DFT results

Sc3CoAs2 in Pnma by r2SCAN meta-GGA => ρλ figure of merit along the worst transport axis 82.7 ×10⁻¹⁶ Ω m²
Pd2RhTe6 in P-31m by r²SCAN+rVV10 => ρλ figure of merit along the worst transport axis 25.7 ×10⁻¹⁶ Ω m²
Fe2C in Pnnm by r2SCAN meta-GGA => ρλ figure of merit along the worst transport axis 13.5 ×10⁻¹⁶ Ω m², spin polarization of the current -13 %
Li2Pd3P in R-3m by r2SCAN meta-GGA => ρλ figure of merit along the worst transport axis 17.3 ×10⁻¹⁶ Ω m²
La4Mg5Ge6 in Cmc2_1 by r2SCAN meta-GGA => ρλ figure of merit along the worst transport axis 338 ×10⁻¹⁶ Ω m²
La2MgGaS5 in Cmc2_1 by r2SCAN meta-GGA => ρλ figure of merit along the worst transport axis 647 ×10⁻¹⁶ Ω m²
Ba3Au in P4/mmm by r2SCAN meta-GGA => ρλ figure of merit along the worst transport axis 38.8 ×10⁻¹⁶ Ω m², spin polarization of the current 24 %
La2PdPtAl2 in Pmc2_1 by r2SCAN meta-GGA => ρλ figure of merit along the worst transport axis 49.1 ×10⁻¹⁶ Ω m²
Zr4MnIr3 in I4/mmm by r2SCAN meta-GGA => ρλ figure of merit along the worst transport axis 16.9 ×10⁻¹⁶ Ω m², spin polarization of the current 28 %
Mn3Fe2Ge3 in P6_3/mcm by r2SCAN meta-GGA => ρλ figure of merit along the worst transport axis 25.7 ×10⁻¹⁶ Ω m², spin polarization of the current 32 %
La2Ru in C2/m by r²SCAN+rVV10 => ρλ figure of merit along the worst transport axis 40.1 ×10⁻¹⁶ Ω m²
Mg3Ru3Ge2Si in P-62m by r2SCAN meta-GGA => ρλ figure of merit along the worst transport axis 40.3 ×10⁻¹⁶ Ω m²